Computed values

compound  space group  system  functional  remark  result
Au9CuNi2  Cmmm, orthorhombic  in the Au9CuAg2 lattice  r2SCAN+rVV10  -  density of states N(E) averaged over approximately E_F ± 0.4 eV 0.666 states/eV per atom
InBi4Se7  P-3m1, trigonal  +2% (0001) biaxial strain  HSE06+D3(BJ)  doubtful: the average over energy may be far from the value at the Fermi level itself, and can even change the other way  density of states N(E) averaged over approximately E_F ± 0.4 eV 0.234 states/eV per atom
Pb5Si10C  P3m1  -  SCAN  -  density of states N(E) averaged over approximately E_F ± 0.4 eV 0.230 states/eV per atom
NbRu4Al3  P4/mmm, tetragonal  -  DFT-r2SCAN  -  density of states N(E) averaged over approximately E_F ± 0.4 eV 0.529 states/eV per atom
Ti2NbCo6Ni3  R3m, rhombohedral  +1% biaxial (11-20) strain at constant perpendicular cell length  DFT-r2SCAN  -  density of states N(E) averaged over approximately E_F ± 0.4 eV 0.965 states/eV per atom; strain energy E_s 3.922 meV atom⁻¹; mean in-plane normal stress in the tension-positive convention 5.275 GPa
Ni3Se4  Fd-3m, cubic  +1% (001) biaxial strain  DFT-PBEsol  -  density of states N(E) averaged over approximately E_F ± 0.4 eV 0.635 states/eV per atom; strain energy E_s 1.729 meV atom⁻¹; mean in-plane normal stress in the tension-positive convention 1.538 GPa
Y5TiZn6  Immm, orthorhombic  -  r2SCAN+D3(BJ)-ATM  -  density of states N(E) averaged over approximately E_F ± 0.4 eV 0.780 states/eV per atom
Rh2Ni4In7Sn  Pm, monoclinic  -  DFT-r2SCAN  -  density of states N(E) averaged over approximately E_F ± 0.4 eV 0.620 states/eV per atom